First-principles data

| Crystal | Space group | Case | Functional | Remark | Result |
|---|---|---|---|---|---|
| tetragonal GaAlN<sub>2</sub> | P-4m2 | - | HSE06 hybrid DFT | - | computed smallest direct gap 4.082 eV |
| CaInSiH | P3m1 | on the lattice of CaInGeH | optB88-vdW | without LO-TO splitting | highest zone-center phonon 1079 cm-1 |